Computed values

Calculations on the reaction O-H* + Hf(NMe2)4 → O-Hf(NMe2)3* + HNMe2 (Hf(NMe2)4 = tetrakis(dimethylamido)hafnium) at a full inhibitor layer of CF3C2H4SH (bound by CF3C2H4SH + OH* → C3H4SF3* + H2O; 3.3 per nm²) on amorphous HfO2 with 6.7 OH/nm² (cell footprint 1.19 nm²) with optB88-vdW//r2SCAN+rVV10 (remark: not checked against measurements; one patch of a glass that a learned potential made) yield a reaction energy from the separated reactants to the adsorbed products of -0.69 eV.

Calculations on the reaction N-H* + Ru(C6H6)(chd) → N-Ru(C6H6)(chd·H)* (Ru(C6H6)(chd) = (benzene)(1,3-cyclohexadiene)ruthenium) on β-Si3N4(0001) slab carrying 6.0 OH and 6.0 NH surface groups per nm² (cell footprint 1.50 nm²) with r2SCAN+rVV10 (remark: not checked against measurements; other bonds change too; the path runs on past a lower product; the slab has a lower form) yield a reaction energy from the separated reactants to the adsorbed products of 2.12 eV.

Calculations on the reaction O-H* + Hf(NEtMe)4 → O-Hf(NEtMe)3* + HNEtMe (Hf(NEtMe)4 = tetrakis(ethylmethylamido)hafnium) on amorphous InGaZnO4 with 6.9 OH/nm² (cell footprint 2.33 nm²) with rev-vdW-DF2//r2SCAN+rVV10 (remark: not checked against measurements; one patch of a glass that a learned potential made; the slab has a lower form) yield a ΔE, separated reactants → separated products, annealed surface of -2.53 eV.

Calculations on the reaction AlH3(NMe3) → AlH3* + NMe3 (AlH3(NMe3) = trihydrido(trimethylamine)aluminium) at a full inhibitor layer of (dimethylamino)trimethylsilane (bound by SiMe3(NMe2) + H* → SiC3H9* + C2H7N; 2.8 per nm²), less one molecule per cell, on amorphous SiO2 with 4.1 OH per nm² (1.45 nm² cell) with ωB97M-V//r2SCAN+rVV10 (remark: not checked against measurements; one patch of a glass that a learned potential made; the slab has a lower form) yield a reaction energy including product desorption, relative to the separated reactants of 0.51 eV.

With r2SCAN+rVV10, we obtain for the reaction Ta(NtBu)(NMe2)3 → C10H26N4Ta* + H* (by C-H scission; Ta(NtBu)(NMe2)3 = (tert-butylimido)tris(dimethylamido)tantalum) on clean copper (111) surface (cell footprint 1.48 nm²) (remark: not checked against measurements) an energy of the adsorbed products relative to the separated reactants, with surface annealing of -1.63 eV.

With HSE06-D3(BJ)//r2SCAN+rVV10, we obtain for the reaction Si-H* + RuCp2 → Si-Ru(C5H5)* + CpH (RuCp2 = bis(cyclopentadienyl)ruthenium) on H–Si(110) (every top-layer Si singly H-terminated) (cell footprint 1.25 nm²) (remark: not checked against measurements; the gaseous product is hardly bound there) a reaction energy from the separated reactants to the adsorbed products of 1.63 eV.

With HSE06-D3(BJ)//r2SCAN+rVV10, we obtain for the reaction Ru(EtCp)* + H2 → RuH* + EtCpH on O-Ru(EtCp)*-modified a-Al2O3 (7.2 OH per square nanometre), the chemisorbed product of O-H* + Ru(EtCp)(dmpd) → O-Ru(EtCp)* + Hdmpd (cell footprint 1.11 nm²) (remark: not checked against measurements; one patch of a glass that a learned potential made; the reference surface relaxed to a lower form; the slab has a lower form) a reaction energy including product desorption, relative to the separated reactants of 3.47 eV and a ΔE, separated reactants → separated products, annealed surface of 3.16 eV.

With optB88-vdW//r2SCAN+rVV10, we obtain for the reaction Ru(EtCp)* + H2 → RuH* + EtCpH on TiN(111), with a full layer of O in the places of the next N, and H on one O in three, carrying the product of O-H* + Ru(EtCp)(NC4H4) → O-Ru(EtCp)* + pyrrole (cell footprint 0.93 nm²) (remark: not checked against measurements; the precursor's own reaction is doubtful) a reaction energy including product desorption, relative to the separated reactants of 2.74 eV.

Calculations on the reaction O-[C4H12NSi]* + Ru(EtCp)2 → O-Ru(EtCp)* + [C4H12NSi]EtCp (Ru(EtCp)2 = bis(ethylcyclopentadienyl)ruthenium) at a full inhibitor layer of bis(dimethylamino)dimethylsilane (bound by SiMe2(NMe2)2 + H* → SiC4H12N* + C2H7N; 2.0 per nm²), less one molecule per cell, on amorphous MoO3 with 4.1 × 10¹⁴ OH/cm² (model of Mo native oxide) (cell footprint 1.46 nm²) with optB88-vdW//r2SCAN+rVV10 (remark: not checked against measurements; one patch of a glass that a learned potential made) yield a reaction energy from the separated reactants to the adsorbed products of 1.27 eV and a reaction energy including product desorption, relative to the separated reactants of 2.60 eV.

With r2SCAN+rVV10, we obtain for the reaction [O]* + MoOF4 → F* + [O]MoOF3* at a full inhibitor layer of acetic acid (bound by AcOH → C2H3O* + O* + ½ H2; 3.9 per nm²) on clean molybdenum (110) surface (cell footprint 1.54 nm²) (remark: not checked against measurements; what leaves is a radical) a reaction energy including product desorption, relative to the separated reactants of 3.74 eV.

Calculations on the reaction Ru(tmm)(CO)3 → Ru(tmm)(CO)2* + CO* (Ru(tmm)(CO)3 = tricarbonyl(trimethylenemethane)ruthenium) at a full inhibitor layer of 3-hexyne (bound by hexyne → C6H9* + ½ H2; 3.0 per nm²), less one molecule per cell, on clean platinum (111) surface (cell footprint 1.67 nm²) with r2SCAN+rVV10 (remark: not checked against measurements) yield a reaction energy from the separated reactants to the adsorbed products of -1.65 eV.

Calculations on the reaction C3H9OSi* + H2O → C3H10OSi + OH* at a full inhibitor layer of (dimethylamino)trimethylsilane (bound by SiMe3(NMe2) + H* → SiC3H9* + C2H7N; 2.8 per nm²) on native cobalt oxide, modelled as wurtzite CoO(0001) with 5.7 bridging OH/nm² (cell footprint 1.40 nm²) with HSE06-D3(BJ)//r2SCAN+rVV10 (remark: r2SCAN+rVV10 missed its lab check on layers' densities and losses) yield a reaction energy from the separated reactants to the adsorbed products of -0.09 eV, a reaction energy including product desorption, relative to the separated reactants of 0.99 eV, a ΔE, separated reactants → separated products, annealed surface of 0.84 eV and an energy cost of desorbing the volatile by-product of 1.07 eV.

Calculations on the reaction Ru(tmm)(CO)3 → Ru(tmm)(CO)2* + CO* (Ru(tmm)(CO)3 = tricarbonyl(trimethylenemethane)ruthenium) at a full inhibitor layer of p-toluidine (bound by toluidine → C7H8N* + ½ H2; 1.9 per nm²), less one molecule per cell, on clean ruthenium (0001) surface (cell footprint 1.57 nm²) with r2SCAN+rVV10 (remark: not checked against measurements) yield a reaction energy from the separated reactants to the adsorbed products of -4.04 eV.

With r2SCAN+rVV10, we obtain for the reaction [C4H9S]* + W(CO)6 → [C4H9S]W(CO)5* + CO at a full inhibitor layer of butanethiol (bound by BuSH → C4H9S* + ½ H2; 6.1 per nm²) on clean tungsten (110) surface (cell footprint 1.48 nm²) (remark: not checked against measurements; other bonds change too) a reaction energy including product desorption, relative to the separated reactants of 1.29 eV.

Calculations on the reaction Ru(tmm)(CO)3 → C7H5O3Ru* + H* (by C-H scission; Ru(tmm)(CO)3 = tricarbonyl(trimethylenemethane)ruthenium) on Co(0001), with a full layer of H in fcc hollows (0.84 nm² cell) with optB88-vdW//r2SCAN+rVV10 (remark: not checked against measurements) yield a reaction energy from the separated reactants to the adsorbed products of 1.70 eV.

Calculations on the reaction Hf(OtBu)4 → Hf(OtBu)3* + OtBu* (Hf(OtBu)4 = tetrakis(tert-butoxo)hafnium) on clean NiAl(110) surface (cell footprint 0.92 nm²) with rev-vdW-DF2//r2SCAN+rVV10 (remark: not checked against measurements) yield a reaction energy from the separated reactants to the adsorbed products of -0.44 eV.